Formula; Space group; Case; Theory; Remark; Result
monoclinic Ga₂SSe₂; Cm, No. 8; -; PET-MAD-S 1.6 (machine-learned potential); -; bulk modulus K 33 GPa
chalcopyrite CuGaS2; I-42d; Ru substituting for Cu, 1 in 10; r2SCAN meta-GGA; -; "total magnetization of the cell 3 Bohr magnetons; maximum site-projected spin moment 1.876 Bohr magnetons"
orthorhombic K₂CuVS₄ (potassium copper vanadium sulfide); Fddd, No. 70; substitutional phosphorus impurity at the sulfur site, 1/16 substitution; PET-OMat-S (machine-learned potential); -; substitutional energy 2.1 eV
MnNi3Te3Se; R3m; -; DFT-LDA; doubtful: it includes the strain energy of another functional's geometry; formation energy -0.1 eV atom⁻¹